## splitting of surface-bound AlH(CH3)2 into surface-bound Al(CH3)2 and H on the Al/Sc-terminated (111) face of Al3Sc already carrying 8.6 CH3 adsorbates per square nanometer, surface cell area 1.16 nm²
optB88-vdW//rev-vdW-DF2 results
remark: the same calculation in rev-vdW-DF2 missed its lab check on clean surfaces' barriers; it binds differently on the clean surface
transition-state energy relative to that on the clean surface, both referenced to the gas phase: 1.96 eV

## polar orthorhombic (Pca21) Hf0.5Zr0.5O2 with Sr on 6.25% of the cation sites and W on 6.25% of the cation sites, fully relaxed, single Hf14Zr14Sr2W2O64 SQS
r2SCAN+rVV10 results
remark: not checked against measurements
a-axis lattice constant: 5.266 Å
lattice constant b: 5.071 Å
unit-cell parameter c: 5.094 Å

## H3PO4-promoted aqueous Ge-Ge hydrolysis in germanium modeled as the GeH(GeH3)(OH)-GeH3 cluster, direct reaction in 1 M etchant without forming an adduct, 3 extra explicit solvent waters
PBE0-D3(BJ)/SMD//B3LYP-D4 results
remark: this method missed its lab check; in ωB97M-V/SMD it lies below a neighboring minimum, so is no barrier from that side
ΔG(separated reactants → TS2) at 25 °C (H transfer): 132.8 kJ/mol

## Cl-terminated Si0.5Ge0.5(100)-(2×1) (one Cl per dimer atom), N atom (in H8NSi3; bonded to 3 Si) of reacted trisilylamine (split into ClH8NSi3 (with Cl from the slab, with no bond to the surface) and H (on Ge)), coverage 0.82 × 10¹⁴ cm⁻²
HSE06 ΔSCF on r2SCAN+rVV10 geometries results
remark: its lab check passed, but had no case like this; one random arrangement of the alloy; other products may be lower
binding energy Eb of the nitrogen 1s level with respect to the vacuum level of the surface without adsorbates (calibrated to one measured line): 403.26 eV

## gas-phase dissociation Al(CH2tBu)Cl2 → Al(CH2tBu)Cl + Cl
CCSD(T)//ωB97X-D3(BJ) results
remark: not checked against measurements
bond strength (BDE, 0 K): 5.09 eV

## surface reaction CH3CH(CH3)OH_ads → CH3C(CH3)OH_ads + H_ads on Rh(111) with 3.0 × 10¹⁴ cm⁻² of preadsorbed CH2CHCH2, surface cell area 1.01 nm²
harmonic transition-state theory on rev-vdW-DF2 results
remark: this method missed its lab check on clean surfaces' barriers; may be too fast, as any rise to the separated fragments isn't counted
log10 of the rate constant of the forward reaction in s⁻¹ at 200 °C: 1.6
log10 of the rate constant of the forward reaction in s⁻¹ at 300 °C: 3.4
log10 of the rate constant of the forward reaction in s⁻¹ at 400 °C: 4.6
log₁₀ of the reaction probability per gas-surface collision at 300 °C, without blocking by the layer: -7.1

## trigonal Al3Ni2 (#164), Ni2Al3-type (D5₁₃), [2-1-10] uniaxial-stress tension
DFT (r2SCAN) results
remark: past the first instability in r2SCAN
relative change in volume ΔV/V0 under 17.5% tensile strain: 11.8 %
relative change in volume ΔV/V0 under 20% tensile strain: 13.6 %
relative change in volume ΔV/V0 under 22.5% tensile strain: 15.3 %
relative change in volume ΔV/V0 under 25% tensile strain: 17.2 %
relative change in volume ΔV/V0 under 27.5% tensile strain: 18.9 %

## hydroxylated w-ZnO(0001) with a bridging OH coverage of 5.6 nm⁻², C atom (in C2H5O; bonded to 2 H, O and C) of the adsorbed product of the step OH* + EtOH → OEt* + H2O, coverage 0.92 × 10¹⁴ cm⁻²
HSE06 ΔSCF on r2SCAN+rVV10 geometries results
remark: not checked against measurements; the slab has an unscreened polarization field; the product may have lower forms
core-level C 1s binding-energy shift relative to C bonded to 2 H, O and C in gaseous EtOH: -2.39 eV

## hafnon (hafnium silicate), Ti dopant on a Hf site, charge -2, spin 1, about Cs symmetry, nucleus: Hf with 8 O at 2.06 to 2.36 Å, 3.51 Å from the atom with the most spin
DD-PBE0 on HSE06 geometries results
remark: hardly checked against measurements for such a metal; the isotropic part lacks core polarization
isotropic component of the ¹⁷⁷Hf hyperfine tensor: 4.67 MHz
dipolar ¹⁷⁷Hf hyperfine coupling constant T (A∥ = a_iso + 2T): -0.12 MHz

## alpha-molybdenum ditelluride, Ti at an interstitial site
hybrid DFT (HSE06) results
remark: a lower state may be missing; less sure for a partly filled d or f shell; this method missed its lab check
E(0/1−) - E_VBM: 0.85 eV
E_CBM - E(0/1−): 0.36 eV

## trigonal diniobium nitride (#162), Bi dopant on a Nb site, chemical potentials bounded by the elemental phases or spontaneous vacancy formation, competing compounds not considered
PBEsol on r2SCAN geometries results
remark: not checked against measurements
defect formation energy of dissolved Bi, Nb-rich chemical potentials, bulk Bi reference: 4.69 eV
defect formation energy of dissolved Bi, N-rich chemical potentials, bulk Bi reference: 3.08 eV

## rutile titanium dioxide (#136), Pt dopant on a Ti site, charge +2, spin 1, about C1 symmetry, nucleus: O with 1 Pt at 1.96 Å and 2 Ti at 1.97 to 1.99 Å, 2.52 Å from the atom with the most spin, mean of 2 alike
DD-PBE0 on HSE06 geometries results
¹⁷O A_iso: -1.93 MHz
¹⁷O anisotropic HFCC A_aniso (A∥ = A_iso + 2A_aniso): -7.84 MHz
¹⁷O quadrupole coupling constant: -5.78 MHz
local spin population from Voronoi analysis: 0.084 electrons

## the reaction CH3CCH* → CH3CC* + H* on Al/Cu-terminated θ-CuAl2(101)
rev-vdW-DF2 results
remark: not checked against measurements
energy change of the surface reaction, each species adsorbed on its own: 0.72 eV

## O vacancy with added NH near the interface of Al2O3 on Al0.25Ga0.75N(0001), amorphous Al2O3 on Al0.25Ga0.75N(0001) (Ga face), interface no. 1, 0.8 Å from the interface into the Al2O3
hybrid DFT (HSE06) results
remark: one site in one model; the glass itself may hold the carrier; this method missed its lab check
(+2/0) charge transition level above the VBM of Al0.25Ga0.75N: 0.62 eV

## W (Im-3m), ordered alloy with Ir on 1 of 16 W sites, neutral W15Ir cell of symmetry Pm-3m, in tension along [100], other stresses relaxed
DFT (r2SCAN) results
transverse strain perpendicular to the loading direction and to [010] at 1% tensile strain: -0.3 %
transverse strain perpendicular to the loading direction and to [010] at 2.5% tensile strain: -0.7 %
transverse strain perpendicular to the loading direction and to [010] at 5% tensile strain: -1.4 %
transverse strain perpendicular to the loading direction and to [010] at 7.5% tensile strain: -2.2 %
transverse strain perpendicular to the loading direction and to [010] at 10% tensile strain: -3.0 %
transverse strain perpendicular to the loading direction and to [010] at 12.5% tensile strain: -3.9 %

## ferroelectric orthorhombic hafnium oxide, C dopant on an O site, oxygen site having 4 hafnium neighbours, mean distance 2.18 Å, excess of spin-up over spin-down worth 1 μB at charge -1 and 0 μB at charge -2
DD-r2SCAN results
remark: such values missed their lab check
Eem^vert (e⁻ capture, initial q = -1): 2.17 eV
vertical photoionization energy for electron emission from charge state -2: 4.37 eV
vertical luminescence energy for valence-band hole capture, initial defect charge -2: 2.51 eV
vertical valence-band-to-defect transition energy, initial charge -1: 4.70 eV

## aluminum nitride, pair made of a Ge dopant on an Al site and a Si dopant on an Al site, q = -2
DFT (r2SCAN) results
N Bader charge (one atom, 1.5 Å from the defect center): -2.34 e
N Bader charge (one atom, 2.1 Å from the defect center): -2.40 e
N Bader charge (one atom, 2.4 Å from the defect center): -2.24 e
N Bader charge (one atom, 2.5 Å from the defect center): -2.24 e
N Bader charge (mean of 2 atoms, 3.2 Å from defect centre): -2.41 e
Al Bader charge (one atom, 3.8 Å from the defect center): 2.40 e

## rearranged form of fluorinated α-Al2O3(1-102), with terminal F and bridging F, after replacing 1.6 O per nm² by 2 F each, removal of one surface atom as AlF3(g), 1.22 nm² surface cell
HSE06//r2SCAN+rVV10 results
remark: not checked against measurements; a rebuilt layer, which a real surface needn't reach; an upper bound
energy of removal at the most favourable site found, using surface ligands where any are needed: 2.69 eV

## H-passivated Si(100)-2×1 surface made up of H–Si–Si–H dimers, band of the rock of CH3 bonded to C (mixed with the motion of the slab's own bonds; skeletal bend at Mo bonded to three N and Si; the 5th highest in wavenumber of 5 such; one mode per cell) at the reacting site after the step Si-H* + Mo(NtBu)2(NMe2)2 → Si-Mo(NtBu)2(NMe2)* + HNMe2, cell area 1.2 nm²
DFT-PBEsol results
remark: not checked against measurements; the product may have lower forms; less sure, as it couples to atoms that were held; rough, from few k-points
absolute IR intensity A per cell (E ∥ surface, both directions summed): 0.1 km/mol

## transition state of the gas-phase ligand metathesis of InCl3 with SiH2I2 yielding InCl2I and SiH2ClI, singlet reaction channel
ωB97X-D3(BJ) results
length of the breaking In–Cl bond: 2.49 Å
Mayer bond order of the scissile indium–chlorine bond: 0.52
length of the breaking Si–I bond: 2.75 Å
Mayer bond order of the scissile silicon–iodine bond: 0.64
r_In–I (forming bond): 2.69 Å
Mayer bond order between the bond-forming In and I atoms: 0.70

## 4H-SiC (P63mc), F on C's site next to Sc on Si's site, 4H polytype, charge 0, on the C site with 4 Si at 1.89 Å and the Si site with 4 C at 1.89 to 1.90 Å, atom: Sc with 1 F at 2.01 Å and 3 C at 2.11 to 2.12 Å, part of the defect
PBEsol ΔSCF on r2SCAN geometries results
remark: such values missed their lab check, which had only other elements
ΔEB(Sc 2p) relative to Sc_Si (q = -1): 0.98 eV

## α-cristobalite SiO2(101) surface with 4.9 single silanol groups per nm², band of the O-H stretch of weakly hydrogen-bonded OH bonded to In and Si (one mode per cell) at the reacting site after the step O-SiMe3* + InMe3 → O-InMe2* + SiMe4 (earlier: SiMe3(NMe2) binds at O-H and loses NMe2 as HNMe2), cell area 1.6 nm²
rev-vdW-DF2 results
remark: such values missed their lab check in r2SCAN+rVV10; the product may have lower forms
vibrational frequency in the harmonic approximation: 3440 cm-1

## ordered Hf0.5Zr0.5O2 (#7), pair made of a Ta dopant on a Hf site and an O monovacancy, polar orthorhombic polymorph, (001) planes occupied alternately by hafnium and zirconium, defect of net charge +1 at the oxygen position 2.13 to 2.25 Å from 2 Hf and 2.13 to 2.26 Å from 2 Zr
DFT (r2SCAN) results
remark: such values missed their lab check
initial-state ΔBE(O 1s) vs. defect-free crystal (single atom at r = 4.5 Å from defect center): 0.25 eV

## non-crystalline In-Ga oxide of metal composition In:Ga = 1:5, In atom (bonded to 6 O; 3.84 Å from the defect) at an O vacancy (charge 0; the missing O was bonded to 1 In and 2 Ga; nearest metals Ga at 1.5 Å, Ga at 1.7 Å, In at 2.2 Å, Ga at 3.5 Å and Ga at 3.6 Å)
HSE06 on r2SCAN geometries results
remark: such values missed their lab check, which had only other elements; a learned potential made the glass; the sign means little, as η is near 1
C_Q(¹¹⁵In): -258 MHz

## non-crystalline In-Zn oxide of metal composition In:Zn = 1:1, O atom (neighbours Zn at 1.91 Å (which has 4 O), Zn at 1.99 Å (4 O), In at 2.09 Å (5 O), Zn at 2.13 Å (6 O); 3.18 Å from the defect) at an O vacancy holding one H (charge +1; as H on metal; the missing O was bonded to 1 In and 3 Zn; nearest metals Zn at 2.0 Å, In at 2.2 Å, Zn at 2.3 Å, In at 3.0 Å and Zn at 3.1 Å)
HSE06 ΔSCF on r2SCAN geometries results
remark: not checked against measurements; a learned potential made the glass; includes a lasting rearrangement of the glass; without the cell's charged background, about 0.2 eV higher per unit of positive charge
O 1s core-level binding energy shift relative to the O average in the defect-free film: 0.08 eV

## the reaction CH3CH2OH* → CH3CH2O* + H* on Ir(111) precovered with 2.9 CH2CHCH2 per nm², 1.03 nm² cell
r2SCAN+rVV10//rev-vdW-DF2 results
remark: the same calculation in rev-vdW-DF2 missed its lab check on clean surfaces' barriers
activation barrier relative to the adsorbed reactant: 0.61 eV

## reaction Ni(CH2CHCH2)(Cp)* → Ni(Cp)* + CH2CHCH2* on Ni/Si-terminated NiSi(111) precovered with 7.8 Ni per nm², surface cell area 1.16 nm²
RPBE//rev-vdW-DF2 results
remark: the barrier may be far too high, as the top wasn't joined to the reactant; a lower path, on which other bonds change too, may exist; no saddle, as the path falls straight to the products; the top lies below the separated reactants or products
highest energy on the proposed pathway, relative to the vapour-phase reactant: -1.54 eV

## silicon vacancy near the interface between SiO2 and Si0.75Ge0.25(001) strained to the Si lattice, 2.2 Å deep on the Si0.75Ge0.25 side of interface 1, 1 Ge + 3 Si nearest neighbours, EF = E_VBM(Si0.75Ge0.25), referenced to elemental Si
DFT (r2SCAN) results
remark: one site in one model; includes a wider rearrangement of the stack; the carrier is trapped on other atoms nearby; its rebonding leaves an atom further out short of a bond; not converged with the cell's size; not checked against measurements
defect formation energy in charge state -1: 2.40 eV

## pristine GaN (10-10) facet, C atom (bonded to O and 2 C, and to N of the surface) of intact adsorbed acetylacetone (enol), coverage 1.01 × 10¹⁴ cm⁻²
HSE06 ΔSCF on r2SCAN+rVV10 geometries results
remark: not checked against measurements; at best metastable, as a reacted form is lower
C 1s core-level shift relative to C bonded to O and 2 C in gas-phase Hacac (heavy-atom neighbors at 1.31, 1.38 and 1.49 Å): -0.70 eV

## pristine (110) surface of rutile SnO2, ordered monolayer of the amine C12H27N (R-NH2 → RNH2*, R = dodecyl)
optB88-vdW on rev-vdW-DF2 geometries results
remark: not checked against measurements; sensitive to the slab's thickness; a small difference, which magnifies errors; at one density or more, not every molecule is bonded to the surface
energy change per molecule added on taking the packing density from 3.11 to 4.66 per nm² (negative if energy is released): -1.8 eV

## bare β-Si3N4(0001), F atom (bonded to Si of the surface; F-surface Si 1.61 Å) of reacted CF4 (split into CF2 (on N) and 2 × F (on Si)), coverage 0.67 per nm²
PBEsol ΔSCF on r2SCAN+rVV10 geometries results
remark: not checked against measurements; the surface is metastable, as it has a lower form; other products may be lower
F 1s BE shift (reference: F attached to C in CF4 vapor): -3.75 eV

## gaseous Pt(CO)3(py)⁺, doublet, cation of: tricarbonyl(pyridine)platinum
ωB97X-D3(BJ) results
length of the shortest bond between central Pt and ligand C: 1.954 Å
max. central atom-ligand distance d(Pt-C): 2.005 Å
R_Pt–N: 2.170 Å
θ_min(C–Pt–C): 95 °
maximum bond angle θ(C-Pt-C): 156 °
smallest C–Pt–N bond angle: 89 °